Computed values

| Crystal | Symmetry | Functional | Result | experiment |
|---|---|---|---|---|
| cubic ordered Al0.75In0.25N | Pm-3m, cubic | DFT-PBEsol | density 5.445 g cm⁻³; nearest-neighbor distance averaged over all atoms 2.125 Å; a-axis length 4.251 Å; average distance from the Al site to its 6 nearest neighbors 2.125 Å | - |
| GaAlP2 | R3m | DFT-PBE | density 3.152 g cm⁻³; nearest-neighbor distance averaged over all atoms 2.384 Å; a-axis length 3.895 Å; lattice parameter c 19.08 Å; average distance from the Ga site to its 4 nearest neighbors 2.388 Å | - |
| trigonal TiSnS3Se | P3m1, trigonal | PBE+D3(BJ) | density 4.434 g cm⁻³; nearest-neighbor distance averaged over all atoms 2.516 Å; a-axis length 3.557 Å; lattice parameter c 11.68 Å; average distance from the Ti site to its 6 nearest neighbors 2.508 Å | - |
| trigonal AuIn2 | P-3m1, trigonal | DFT-PBEsol | density 10.55 g cm⁻³; nearest-neighbor distance averaged over all atoms 2.814 Å; a-axis length 3.502 Å; lattice parameter c 6.321 Å; average distance from the Au site to its 6 nearest neighbors 2.814 Å | AuIn2 (Fm-3m): density 10.3 g/cm³ |
| rhombohedral NaCu3O2 | R-3m, rhombohedral | DFT-PBEsol | density 4.718 g cm⁻³; nearest-neighbor distance averaged over all atoms 1.888 Å; a-axis length 6.003 Å; lattice parameter c 8.312 Å; average distance from the Na site to its 2 nearest neighbors 2.191 Å | - |
| cubic Nb3Sn | Pm-3m, cubic | DFT-r2SCAN | density 8.827 g cm⁻³; nearest-neighbor distance averaged over all atoms 2.979 Å; a-axis length 4.213 Å; average distance from the Sn site to its 12 nearest neighbors 2.979 Å | Nb3Sn (Cr3Si type, Pm-3n): density 8.95 g/cm³ |
| hexagonal NbC | P63/mmc, hexagonal | DFT-PBE | density 6.586 g cm⁻³; nearest-neighbor distance averaged over all atoms 2.146 Å; a-axis length 3.718 Å; lattice parameter c 4.420 Å; average distance from the C site to its 4 nearest neighbors 2.162 Å | NbC (face-centred cubic, Fm-3m): density 7.8 g/cm³ |
| cubic TlSe | F-43m, cubic | DFT-PBE | density 6.134 g cm⁻³; nearest-neighbor distance averaged over all atoms 2.921 Å; a-axis length 6.745 Å; min. NN distance for Tl 2.921 Å | TlSe (tetragonal, I4/mcm): density 8.15 g/cm³ |